Computed values

According to r2SCAN meta-GGA, Ba3Gd2MoO9 in C2/c has a gadolinium electric field gradient (V_zz) of 2.23 ×10²¹ V/m², an electric field gradient asymmetry η at the gadolinium nucleus of 0.11, a magnitude of e²qQ/h at the Gd site of 68.3 MHz, a highest ν_NQR(Gd) of 34.2 MHz, a molybdenum electric field gradient (V_zz) of 1.92 ×10²¹ V/m² and an electric field gradient asymmetry η at the molybdenum nucleus of 0.77. According to r2SCAN meta-GGA, LaYPdAu in F-43m has a volume per atom of 24.1 Å3/atom.